Calculated properties

hexagonal lanthanum oxide, (Si_La–Y_La) defect complex, charge +1, C1 but nearly Cs symmetry, local vibrational mode: the highest of 4, mainly a stretch of O-Si; DFT (r2SCAN) (remark: its lab check passed, but had no case like this); harmonic wavenumber ν̃: 875 cm^-1; wavenumber ν̃ in the harmonic approximation (Si-30 replacing Si-28 on the defect's Si site): 862 cm^-1; ¹⁸O-labelled mode wavenumber in the harmonic approximation (label replacing one ¹⁶O at 1.64 Å from the Si of the defect): 857 cm^-1
aqueous cleavage of the Zr-O bond of Zr(OSiH3)2(OH)-OSiH3 (a cluster model of a silicate of Zr) by water, 3 extra explicit H2O, pure water, hydrolysis reaction; LC-ωPBE-D3(BJ)/SMD//B3LYP-D4 (remark: this method missed its lab check; the change with temperature is unreliable; the metal has fewer neighbors than in many solids, so may react far more easily than its film; the metal may hold too few waters; ωB97M-V's barriers on metals are below measured ones; forms with a further bridge, which can be much lower, were left out); log10 of the reaction rate per bond in 1/s from the Eyring equation for pure water at 80 °C: 5.7; log10 of the reaction rate per bond in 1/s from the Eyring equation for pure water at 160 °C: 6.9
Ru(0001) (clean surface), ordered monolayer of the phosphonic acid C12H27O3P (R-PO(OH)2 → RPO3H* + ½ H2, R = dodecyl), packing density 3.17 molecules/nm², 1 per supercell; BEEF-vdW on rev-vdW-DF2 geometries (remark: this kind of calculation missed its lab check; such changes were mostly too negative); change in work function after coating (Δφ): -1.89 eV
copper (Fm-3m), adsorbed Br* on the (100) facet, Br adsorbed at the step and coordinated to 2 Cu in the edge row and 2 Cu in the terrace, on unreconstructed stepped (9 -1 1) with 11.4 Å terraces and steps parallel to [011], one Br every 7.6 Å along the step; RPBE on rescaled PBEsol geometries (remark: not checked against measurements); E − E(most stable terrace site): -0.06 eV
the reaction Al(N(CH3)2)3F* → Al(N(CH3)2)2F* + N(CH3)2* on Al-terminated D023-ZrAl3(110); harmonic transition-state theory on RPBE//rev-vdW-DF2; log10 of the forward rate coefficient in s⁻¹ at 200 °C: 10.2; log10 of the forward rate coefficient in s⁻¹ at 300 °C: 10.7; log10 of the forward rate coefficient in s⁻¹ at 400 °C: 11.1; log10 of the reverse rate constant in s⁻¹ at 300 °C, per site at unit coverages: -3.2
ruthenium monosilicide (Pm-3m), Zn impurity, chemical-potential range limited by precipitation of the pure elements or by vacancies forming spontaneously, without other compounds as competing phases; PBEsol on r2SCAN geometries (remark: the same calculation in r2SCAN missed its lab check; this route is in doubt); equilibrium activation energy Q for diffusion via Ru vacancies in the Ru-rich limit, measured from its lowest-energy site: 8.24 eV; Si-rich equilibrium activation enthalpy of diffusion via V_Ru, with its most stable site as the zero of energy: 5.48 eV
gaseous ZnCl(OSiH3), name: chloro(siloxo)zinc; binary-encounter-Bethe (BEB) theory on Hartree-Fock orbitals with an ωB97M-V threshold (remark: this method missed its lab check); maximum total EI cross section: 11.0 Å²
a-HfO2 on a-In3GaZn2O8, O atom (bonded to 3 Hf at 2.04 to 2.15 Å; 4.3 Å into the amorphous HfO2 from the interface) in a stack; HSE06 ΔSCF (remark: atoms' shifts narrowly missed their lab check; one small model of the interface); O 1s core-level shift with respect to the mean binding energy in the a-HfO2 interior: 0.08 eV